Crystal & Space group & System & Functional & Valence band maximum below the vacuum level [eV] \\
\hline
zincblende magnesium telluride (110) & - & 6.9 Å film & GGA-PBE & 5.68 \\
ordered AlP0.5As0.5 (11-20) & No. 160 & 17.9 Å film & GGA-PBEsol & 5.45 \\
ordered Zr0.5Ti0.5S2 (010) & No. 11 & 7.3 Å film & GGA-PBEsol & 6.00 \\
AlBN2 & P3m1 & (11-20) surface, 7.1 Å film & r²SCAN & 5.13 \\